hexagonal TiReSi (titanium rhenium silicide) in P-62m | r²SCAN | computed band gap 0.00 eV
tetragonal Cd4ZnTe5 (cadmium zinc telluride) in I-4 | G0W0 with spin-orbit coupling | computed band gap 1.63 eV [experiment: Cd0.8Zn0.2Te (alloy, F-43m): optical gap 1.57 eV (300 K, transmission cut-on energy, optical transmission)]